Simulation summary

thermal Ir ALD on Ir(211) (Ir(acac)3 + O2), doses: 10 Pa for 2 s then 100 Pa for 10 s, with 5 s purges, acac: acetylacetonate / a mean-field microkinetic model on RPBE//rev-vdW-DF2 (worse than guessing on published processes) (remark: this model missed its lab check; every site acts as a step edge in the model; the model has no sink for the precursor's carbon, so any that stays limits growth; crowding rests on a rough rule; etching; that may be false, as this functional puts deposition too far uphill; etching may be this functional's error) / net Ir atom uptake per ALD cycle at 100 °C -0.43 atoms/nm² / net Ir atom uptake per ALD cycle at 200 °C -7.9 atoms/nm² / net Ir atom uptake per ALD cycle at 300 °C -4600 atoms/nm² / net Ir atom uptake per ALD cycle at 400 °C -23000 atoms/nm²